Simulation summary

crystal; symmetry; measured; theory; heat of formation [eV per atom]
ZnOHCl; #186; -; HSE06+D3; -1.30
Zr₅Mg₂O₁₂; #2; -; DFT-r2SCAN; -3.54
double perovskite RuTbSr₂O₆; -; -; DFT-r2SCAN; -2.73
PdCa₃; #62; -; DFT-r2SCAN; -0.42
V₁₁NiO₁₈; #1; -; DFT-r2SCAN; -2.56
manganese gallate; #74; -; r2SCAN+U; -2.10
Ca₂AsI; #166; -; r2SCAN+rVV10; -1.65
TiS₅; #63; -; rev-vdW-DF2; -0.66
In₄Pd₂Na; #123; -; DFT-r2SCAN; -0.40
Zn₂BaSi₂O₇; #63; -; DFT-r2SCAN; -2.68
Bi₃Sc₄Te; #65; -; r2SCAN+rVV10; -0.98
SnBa₃N; #14; -; r2SCANh; -0.70
Bi₂SrO₆; #162; -; HSEsol; -1.38
1T-palladium disulfide; #164; PdS2 (Pbca): formation enthalpy = -81.2 kJ/mol (298 K); optB86b-vdW; -0.26
manganese tetraboride; #58; -; DFT-r2SCAN; -0.23
Ti₃Pb₂O₈; #12; -; DFT-HSE06; -2.56
LiKO; #64; -; DFT-r2SCAN; -1.57
germane; #19; -; HSE06+D3; 0.11
lithium strontium orthosilicate; #121; -; DFT-r2SCAN; -2.89
Ga₃Ba₃N₅; #15; -; r2SCAN+rVV10; -0.77
Pt₇Mn; #225; -; DFT-r2SCAN; -0.27
AlSi₃C₃N; #6; -; DFT-r2SCAN; -0.57
Fe₂Ba₃O₆; #139; -; r2SCAN+U; -2.46
LaPd3Se4; Pm-3n; -; r2SCAN+rVV10; -0.99